Calculated properties

| crystal | symmetry | case | theory | remark | result |
|---|---|---|---|---|---|
| first intermediate in the aqueous cleavage of the Si-O bond of SiF3-OB(OH)2 (a cluster model of borosilicate glass) by water (helped by H3PO4) | - | 3 further explicit waters, etchant at 1 mol/L, associative path; at this point: adduct | B3LYP-D4/C-PCM | - | Si-O distance (bond to the leaving group) 1.650 Å |
| monoclinic HfO2 | P21/c | Sn on Hf's site, net spin 1 μB at charge -1 and 0 μB at charge -2 | DFT-HSE06 | one charge is never the lowest (negative U); the host also self-traps holes; such barriers missed their lab check, and real ones can be far lower | Marcus capture barrier (hole capture at charge -2) 2.23 eV |